Calculated properties

Calculations on Pd2Al (I4/mmm) with HSE06 yield a DOS near E_F (about ±0.2 eV) of 0.299 states/eV per atom and a mean carrier speed at the Fermi energy of 8.475 10⁵ m/s.

With r2SCAN, we obtain for 2H-CuScO2 (+1.12% shear deformation between [0001] and [11-20]) (remark: doubtful: differences from other cells or methods may come from unequal k-meshes, smearings or other settings) a κ_l,avg (300 K) of 23.74 W/(m K), a basal-plane (⊥ c) lattice thermal conductivity at T = 300 K of 20.95 W/(m K), a κ_L along the c axis at 300 K of 29.33 W/(m K) and a direction-averaged lattice contribution to the thermal conductivity at 300 K with every element isotopically pure of 24.40 W/(m K).

With evGW0@r2SCAN, we obtain for Sn3Hf2S4Se6 (P3m1) a calculated electronic band gap of 1.31 eV.

Calculations on SnPb4Te5 (R-3m) with r2SCAN (remark: without LO-TO splitting) yield a highest Γ-point phonon frequency of 127 cm^-1.

With r2SCAN+D3(BJ), we obtain for Sr2ZnSbBi (Pmmn) (remark: doubtful: it includes the strain energy of another functional's geometry) a ΔE_f of -0.94 eV/atom.

With PBEsol, we obtain for Mg2Cd3Se2Te3 (R3m) a min. optical phonon freq. at Γ (imag. as negative) of 20.64 cm^-1.

Calculations on SnGeSi6 (Pmm2) (+4.5% shear strain between [010] and [001]) with PBEsol (remark: without LO-TO splitting) yield a highest Γ-point phonon frequency of 482 cm^-1.

With PET-OMat-S (machine-learned potential), we obtain for Fe2SiGe (P4/mmm) a min. optical phonon freq. at Γ (imag. as negative) of 169.7 cm^-1.